Computed values

With TASK, we obtain for tetragonal Ga3PAs2 (I-4m2, No. 119) (+2.4% biaxial strain in the (001) plane, other dimensions held) a calculated band gap of 1.59 eV.